Computed values

According to r2SCAN+U, manganese protactinium oxide (MnPa<sub>2</sub>O<sub>6</sub>) (P4<sub>2</sub>/mnm) has a mass density of 7.76 g cm⁻³ and a decomposition energy (negative if stable) of -24 meV/atom.
According to GGA-PBE, rubidium silver copper fluoride (Rb<sub>2</sub>AgCuF<sub>6</sub>) (Fm-3m) has a mass density of 4.75 g cm⁻³, a decomposition energy (negative if stable) of -10 meV/atom, a cohesive energy E<sub>c</sub> of 3.44 eV atom⁻¹ and a density of states at the Fermi energy of 0.12 per eV per atom.
According to r2SCAN+rVV10, sodium indium bromide (Na<sub>3</sub>InBr<sub>6</sub>) (P-31c) has a formation energy per atom of -1.47 eV atom⁻¹.
At the r2SCAN+U level, V<sub>2</sub>OBr<sub>2</sub> (Fddd) shows a magnetization M of 0.00 Bohr magnetons per atom.
According to rev-vdW-DF2, AuGaCl4 (C2/m) has an average volume per atom of 28.4 A^3/atom.
At the HSE level, hexagonal BaTiO3 (P63/mmc) shows a calculated minimum direct band gap of 3.36 eV and a mass density of 5.92 g cm⁻³. As measured, BaTiO3 (P63/mmc) has a density of 5.806 g/cm³ (hexagonal). As measured, BaTiO3 (P4mm) has a smallest direct gap of 3.05 eV (298 K, optical absorption).
At the r²SCAN level, lanthanum copper ruthenium oxide (LaCu<sub>3</sub>Ru<sub>4</sub>O<sub>12</sub>) (Im-3) shows a mass density of 7.37 g cm⁻³, a decomposition energy (negative if stable) of 6 meV/atom, a cohesive energy E<sub>c</sub> of 5.12 eV atom⁻¹ and a density of states at the Fermi energy of 0.36 per eV per atom.
According to r²SCAN, the Co-Zn compound Co<sub>3</sub>Zn<sub>2</sub> (P4<sub>1</sub>2<sub>1</sub>2) has a formation energy per atom of 0.00 eV atom⁻¹.